[r²SCAN] Zr₃AlO in No. 63: bulk modulus = 147 GPa